Simulation summary

WHfS2Se2 (P3m1, No. 156), neutral sulfur-on-selenium antisite defect (SSe) (next to 3 W), supercell size: 24 atoms; rev-vdW-DF2; density of states within about 0.4 eV of the Fermi level 0.194 states/eV per atom
MoReS2Te2 (Imm2, No. 44), arsenic-for-tellurium substitution (AsTe) (next to 2 Mo and 1 Re), substitution level 1/8; PBE; density of states within about 0.4 eV of the Fermi level 0.366 states/eV per atom